Computed values

Task: estimate the transition-state theory on HSE06//r2SCAN+rVV10 with r2SCAN+rVV10's prefactor result for an isolated Ag adatom on the bare AlN(10-10) surface (remark: the same calculation in r2SCAN+rVV10 missed its lab check on barriers).
Answer: jump rate per path along the easiest diffusion direction at 25 °C 2.4e+07 s⁻¹, jump rate per path along the easiest diffusion direction at 100 °C 2.3e+08 s⁻¹, jump rate per path along the easiest diffusion direction at 250 °C 3.1e+09 s⁻¹ and jump rate per path along the easiest diffusion direction at 400 °C 1.3e+10 s⁻¹

Task: estimate the transition-state theory on rev-vdW-DF2 with r2SCAN+rVV10's prefactor result for an isolated Cu adatom on the bare InP(110) surface (remark: the same calculation in r2SCAN+rVV10 missed its lab check on barriers; the prefactor is assumed, and may be tenfold off).
Answer: jump rate per path along the easiest diffusion direction at 25 °C 5.4e+07 s⁻¹, jump rate per path along the easiest diffusion direction at 100 °C 4.4e+08 s⁻¹, jump rate per path along the easiest diffusion direction at 250 °C 4.8e+09 s⁻¹ and jump rate per path along the easiest diffusion direction at 400 °C 1.8e+10 s⁻¹

Task: estimate the transition-state theory on r2SCAN+rVV10 result for a single Ir adatom on Ir(111) with Mo in a quarter of its top layer (remark: not checked against measurements; the added element's arrangement is assumed).
Answer: jump rate per path along the easiest diffusion direction at 25 °C 0.046 s⁻¹, jump rate per path along the easiest diffusion direction at 100 °C 27 s⁻¹, jump rate per path along the easiest diffusion direction at 250 °C 38000 s⁻¹ and jump rate per path along the easiest diffusion direction at 400 °C 2.1e+06 s⁻¹

Task: estimate the transition-state theory on r2SCAN+rVV10 result for an Cu monomer on Cu(110) (remark: this method missed its lab check on barriers).
Answer: jump rate per path along the easiest diffusion direction at 25 °C 1.3e+07 s⁻¹, jump rate per path along the easiest diffusion direction at 100 °C 1.5e+08 s⁻¹, jump rate per path along the easiest diffusion direction at 250 °C 2.4e+09 s⁻¹ and jump rate per path along the easiest diffusion direction at 400 °C 1.1e+10 s⁻¹

Q: What does transition-state theory on r2SCAN+rVV10 with PBEsol's prefactor give for a single Mo adatom on Ru(0001) with Sb in a quarter of its top layer (remark: not checked against measurements; the program warned about an electronic state; the slab's magnetism may be an artefact; the added element's arrangement is assumed)?
A: The jump rate per path along the easiest diffusion direction at 25 °C is 5.7e-07 s⁻¹, the jump rate per path along the easiest diffusion direction at 100 °C is 0.0033 s⁻¹, the jump rate per path along the easiest diffusion direction at 250 °C is 65 s⁻¹ and the jump rate per path along the easiest diffusion direction at 400 °C is 16000 s⁻¹.

Q: What does transition-state theory on RPBE with r2SCAN+rVV10's prefactor give for a Zn adatom on Ta(110) (remark: the same calculation in r2SCAN+rVV10 missed its lab check on barriers; only a scale, as the barrier is under 3 kT)?
A: The jump rate per path along the easiest diffusion direction at 400 °C is 8e+10 s⁻¹.

Q: What does transition-state theory on rev-vdW-DF2 give for a single H adatom on bare TiN(111), ending in Ti (remark: the same calculation in r2SCAN+rVV10 missed its lab check on barriers; the program warned about an electronic state)?
A: The jump rate per path along the easiest diffusion direction at 25 °C is 6.8e+06 s⁻¹, the jump rate per path along the easiest diffusion direction at 100 °C is 1.3e+08 s⁻¹, the jump rate per path along the easiest diffusion direction at 250 °C is 3.9e+09 s⁻¹ and the jump rate per path along the easiest diffusion direction at 400 °C is 2.7e+10 s⁻¹.

Q: What does transition-state theory on HSE06//r2SCAN+rVV10 with r2SCAN+rVV10's prefactor give for an isolated Au adatom on the bare GaN(10-10) surface (remark: the same calculation in r2SCAN+rVV10 missed its lab check on barriers)?
A: The jump rate per path along the easiest diffusion direction at 25 °C is 390000 s⁻¹, the jump rate per path along the easiest diffusion direction at 100 °C is 1.1e+07 s⁻¹, the jump rate per path along the easiest diffusion direction at 250 °C is 4.5e+08 s⁻¹ and the jump rate per path along the easiest diffusion direction at 400 °C is 3.6e+09 s⁻¹.

Task: estimate the transition-state theory on r2SCAN+rVV10 result for a single Co adatom on monolayer WSe2 (remark: this method missed its lab check on barriers; assumes that the spin changes freely along the path).
Answer: jump rate per path along the easiest diffusion direction at 25 °C 3100 s⁻¹, jump rate per path along the easiest diffusion direction at 100 °C 310000 s⁻¹, jump rate per path along the easiest diffusion direction at 250 °C 6.1e+07 s⁻¹ and jump rate per path along the easiest diffusion direction at 400 °C 1.1e+09 s⁻¹

Q: What does transition-state theory on HSE06//r2SCAN+rVV10 with r2SCAN+rVV10's prefactor give for a single Ag adatom on monolayer MoS2 (remark: the same calculation in r2SCAN+rVV10 missed its lab check on barriers; only a scale, as the barrier is under 3 kT)?
A: The jump rate per path along the easiest diffusion direction at 25 °C is 1.4e+11 s⁻¹, the jump rate per path along the easiest diffusion direction at 100 °C is 2e+11 s⁻¹, the jump rate per path along the easiest diffusion direction at 250 °C is 3.1e+11 s⁻¹ and the jump rate per path along the easiest diffusion direction at 400 °C is 3.9e+11 s⁻¹.

Task: estimate the transition-state theory on RPBE with r2SCAN+rVV10's prefactor result for a Ni adatom on Mo(110) (remark: the same calculation in r2SCAN+rVV10 missed its lab check on barriers).
Answer: jump rate per path along the easiest diffusion direction at 25 °C 530000 s⁻¹, jump rate per path along the easiest diffusion direction at 100 °C 1e+07 s⁻¹, jump rate per path along the easiest diffusion direction at 250 °C 3.1e+08 s⁻¹ and jump rate per path along the easiest diffusion direction at 400 °C 2e+09 s⁻¹

Task: estimate the transition-state theory on PBEsol with r2SCAN+rVV10's prefactor result for a single Cu adatom on bare rutile TiO2(110) (remark: the same calculation in r2SCAN+rVV10 missed its lab check on barriers; depends on the slab's thickness).
Answer: jump rate per path along the easiest diffusion direction at 25 °C 12000 s⁻¹, jump rate per path along the easiest diffusion direction at 100 °C 570000 s⁻¹, jump rate per path along the easiest diffusion direction at 250 °C 4.7e+07 s⁻¹ and jump rate per path along the easiest diffusion direction at 400 °C 5.5e+08 s⁻¹

Q: What does transition-state theory on HSE06//r2SCAN+rVV10 give for one Ag atom adsorbed on the bare (0001) surface of α-Al2O3 (remark: the same calculation in r2SCAN+rVV10 missed its lab check on barriers; the prefactor is assumed, and may be tenfold off)?
A: The jump rate per path along the easiest diffusion direction at 25 °C is 8e+09 s⁻¹, the jump rate per path along the easiest diffusion direction at 100 °C is 3.8e+10 s⁻¹ and the jump rate per path along the easiest diffusion direction at 250 °C is 2.5e+11 s⁻¹.

Q: What does transition-state theory on r2SCAN+rVV10 give for a single Cu adatom on monolayer MoSe2 (remark: this method missed its lab check on barriers)?
A: The jump rate per path along the easiest diffusion direction at 25 °C is 1.5e+07 s⁻¹, the jump rate per path along the easiest diffusion direction at 100 °C is 1.9e+08 s⁻¹, the jump rate per path along the easiest diffusion direction at 250 °C is 3.6e+09 s⁻¹ and the jump rate per path along the easiest diffusion direction at 400 °C is 1.8e+10 s⁻¹.

Task: estimate the transition-state theory on RPBE with r2SCAN+rVV10's prefactor result for an isolated Mo adatom on W(110) with 25% Ni in the top layer (remark: not checked against measurements; the added element's arrangement is assumed).
Answer: jump rate per path along the easiest diffusion direction at 25 °C 1.7e-06 s⁻¹, jump rate per path along the easiest diffusion direction at 100 °C 0.0079 s⁻¹, jump rate per path along the easiest diffusion direction at 250 °C 120 s⁻¹ and jump rate per path along the easiest diffusion direction at 400 °C 26000 s⁻¹

Q: What does transition-state theory on RPBE with PBEsol's prefactor give for a single Ag adatom on one layer of pseudomorphic Ag on Pt(111) (remark: not checked against measurements; the added element's arrangement is assumed; only a scale, as the barrier is under 3 kT)?
A: The jump rate per path along the easiest diffusion direction at 25 °C is 2.8e+11 s⁻¹, the jump rate per path along the easiest diffusion direction at 100 °C is 3.8e+11 s⁻¹, the jump rate per path along the easiest diffusion direction at 250 °C is 5.4e+11 s⁻¹ and the jump rate per path along the easiest diffusion direction at 400 °C is 6.6e+11 s⁻¹.